{"formula": "Au2Se3", "sg": "Fdd2", "xc": "DFT (PBE)", "calculated electronic band gap [eV]": 0.00}
{"formula": "ordered In0.25Ga0.75N", "sg": "Amm2, #38", "case": "(010) in-plane biaxial strain of -1%", "xc": "DFT (PBE)", "electron band mass [m_0]": 0.09}
{"formula": "SrMgSe2", "sg": "R-3m", "xc": "PET-MAD-S 1.6 (machine-learned potential)", "C44 [GPa]": 37.31}
{"formula": "MAX-phase Ti2CGe", "xc": "LAK", "remark": "doubtful", "near-Fermi-level density of states (DOS, window half-width ≈ 0.2 eV) [states/eV per atom]": 0.384}
{"formula": "ordered InGa0.5Al0.5O3", "sg": "R3, #146", "case": "(10-10) in-plane biaxial strain of +4.5%", "xc": "DFT (PBEsol)", "calculated electronic band gap [eV]": 1.54}
{"formula": "ordered Mg0.25Cd0.25Zn0.5O", "sg": "Pm, #6", "xc": "MACE-MPA-0 (machine-learned potential)", "bulk modulus K [GPa]": 108}
{"formula": "CaCu5-type lanthanum pentanickel", "case": "(0001) in-plane biaxial strain of -0.8%", "xc": "WC", "magnetic moment per atom [μ_B/atom]": 0.19}
{"formula": "EuAu4Sb12", "sg": "Im-3", "xc": "PBE+U", "ΔEf [eV/atom]": -0.11}
{"formula": "Hf1 O4 Sn1", "sg": "P2/c, #13", "xc": "HSE06@PBE", "calculated electronic band gap [eV]": 5.16}
{"formula": "C2 Cd2 Co3 Ni3", "sg": "Pmmm, #47", "xc": "WC", "near-Fermi-level density of states (DOS, window half-width ≈ 0.2 eV) [states/eV per atom]": 0.681}
{"formula": "Ga3 Hf1 Ni12", "sg": "P4/mmm, #123", "case": "+2% (001) biaxial strain, out-of-plane dimension fixed", "xc": "DFT (PBE)", "largest atomic spin magnetic moment [μB]": 0.002}
{"formula": "orthorhombic LaInO3", "sg": "Pnma", "case": "+2% biaxial strain in the (001) plane, other dimensions held", "xc": "DFT (PBE)", "strain energy [meV atom⁻¹]": 9.862, "average in-plane stress (tensile positive) [GPa]": 5.537}